First-principles data

Task: estimate the r2SCAN result for C diffusing interstitially in HfZrO<sub>4</sub> [Pc] (an ordered alloy, path: the lowest for long-range travel along one line, charge -2) (remark: a rival form or path lies close; not checked against measurements).
Answer: pressure derivative of the migration barrier, dE_m/dP -2.7 Å3, rate of change of the diffusion barrier with equibiaxial tensile strain in the (001) plane -19 meV/% and strain sensitivity of the diffusion (migration) barrier, ∂E<sub>m</sub>/∂ε, uniaxial stress along [100], tension positive -15 meV/%